MgZr2ScN (space group P4/mmm); rSCAN; electronic density of states near the Fermi level (within about 0.2 eV) 0.444 states/eV per atom
Sn4SrSe5 (space group Immm), uniaxially strained by -2% along [010]; HISS; cell volume per atom 27.5 Å³/atom
Sc2S2O6ClF (space group Pm), in the unit cell of Sc2Se2O6ClF; PBEsol (remark: without LO-TO splitting); highest optical phonon frequency at Γ 1000 cm^-1
HfZr4S3Se7 (space group P3m1), +2% uniaxial strain along [11-20]; r2SCAN+rVV10; cell volume per atom 25.0 Å³/atom
Ga2CuAgSe4 (space group I-42m); PET-OMAD-S (machine-learned potential); softest optical mode frequency at q = 0 (negative if unstable) 48.32 cm^-1; mean phonon thermal conductivity κph at a temperature of 300 K 1.940 W/m-K; κL perpendicular to c at 300 K 2.051 W/m-K; lattice thermal conductivity parallel to c (300 K) 1.716 W/m-K; average lattice thermal conductivity of the isotopically pure crystal at 300 K 1.951 W/m-K
MgYCu2Si2 (space group P-3m1); LDA; cell volume per atom 15.6 Å³/atom
Mo2Y5LaO12 (space group P1); WC (remark: doubtful: it includes the strain energy of another functional's geometry); E_f -3.23 eV per atom
Cd2BaRb2O4 (space group C2/m); PBEsol; compression modulus 45 GPa
Mg3Zn3S2Te3Se (space group Cm), -2% uniaxial strain along [010]; r2SCAN; softest optical mode frequency at q = 0 (negative if unstable) 38.42 cm^-1; average high-frequency dielectric constant 5.606; polarization-averaged long-wavelength refractive index 2.368
GaPtHf (space group P-6m2); HSE06; calculated E_gap 0.00 eV
Cu4NbIn (space group F-43m); PBEsol+SOC (remark: doubtful: a missing or small moment may come from starting with too little spin, or none); total magnetic moment per atom 0.00 μ_B/atom
CeMg2Si2-type Pd2BaAs2; WC; electronic density of states near the Fermi level (within about 0.2 eV) 0.471 states/eV per atom
Mo3Nb5 (space group P4/mmm), biaxially strained by +2% in the (100) plane; SevenNet-l3i5 (machine-learned potential) (remark: without LO-TO splitting); highest optical phonon frequency at Γ 186 cm^-1
MgB2GeN4 (space group I-42m), uniaxially strained by -1.2% along [100]; r2SCAN; softest optical mode frequency at q = 0 (negative if unstable) 323.2 cm^-1; average high-frequency dielectric constant 5.027; polarization-averaged long-wavelength refractive index 2.242
CaCsCO3F (space group P-6m2); r2SCAN; calculated smallest valence-to-conduction band gap at the same k-point 5.023 eV
AgRbF5 (space group C2/m); PBEsol; θD from the mean sound velocity 215.2 K
W3RhAl4 (space group Cmmm); PBEsol; cell volume per atom 14.7 Å³/atom
Mg5S4Te (space group R3m); MACE-MPA-0+D3(BJ) (machine-learned potential) (remark: without LO-TO splitting); highest optical phonon frequency at Γ 392 cm^-1
InPtMg (space group F-43m); PET-OMAD-S (machine-learned potential); polycrystalline longitudinal sound velocity 3.621 km/s; polycrystalline transverse sound velocity 1.574 km/s; θD from the mean sound velocity 192.2 K
Ta2LaGe2 (space group I4/mmm); mBEEF; electronic density of states near the Fermi level (within about 0.2 eV) 0.309 states/eV per atom
Zn5Ag (space group P-62m); r2SCAN; (ρλ)_c 11.25 10⁻¹⁶ Ω m²
In3CdNa2Ba6 (space group Immm); PBEsol; density ρ 4.814 g/cm^3; average nearest-neighbour interatomic distance 3.604 angstrom; lattice constant a 5.983 angstrom; lattice parameter b 8.516 angstrom; cell parameter along the c axis 17.96 angstrom; mean separation ⟨d⟩ between cadmium and its 8 closest neighbors 3.570 angstrom
Ag8SF6 (space group R-3), biaxially strained by +1% in the (10-10) plane; PET-MAD-S 1.6 (machine-learned potential); softest optical mode frequency at q = 0 (negative if unstable) 15.56 cm^-1
In3BAsSb3 (space group R3m); MACE-MPA-0 (machine-learned potential); cell volume per atom 30.1 Å³/atom
V7Mo (space group I4/mmm); PBEsol; second-order elastic constant C33 316.6 GPa; second-order elastic constant C44 21.02 GPa; Poisson's ratio (Voigt–Reuss–Hill average) 0.415; polycrystalline longitudinal sound velocity 6.003 km/s; polycrystalline transverse sound velocity 2.286 km/s; θD from the mean sound velocity 326.6 K
BaSO3 (space group P21/m); PET-OMAD-S (machine-learned potential) (remark: without LO-TO splitting); highest optical phonon frequency at Γ 927 cm^-1
Ga3AlN4 (space group R3m), -1.6% uniaxial strain along [11-20]; r2SCAN; calculated E_gap 2.58 eV [experiment: Al0.25Ga0.75N (alloy, amorphous): optical gap = 4.1 eV (film, from transmission cutoff near 300 nm, UV-visible transmission)]
Li2AcBSe2S2 (space group Fmm2); PBEsol; electron effective mass m* 0.43 m0
GaIn2Ag3Pd3Pt3 (space group Cmm2); MS-B86bl; cell volume per atom 16.2 Å³/atom
AlAg2BS4 (space group I-4), biaxially strained by -0.75% in the (001) plane; r2SCAN; energy relative to the unstrained structure 0.505 meV atom⁻¹; half-trace of the in-plane stress tensor (compression negative) -0.601 GPa
SnPbSi2O8 (space group P2/m); PBE0; calculated E_gap 3.30 eV
MgNbGa2 (space group P4/mmm); r2SCAN; density ρ 6.470 g/cm^3; average nearest-neighbour interatomic distance 2.829 angstrom; lattice constant a 4.125 angstrom; cell parameter along the c axis 3.871 angstrom; mean Nb-site bond distance (CN = 12) 2.858 angstrom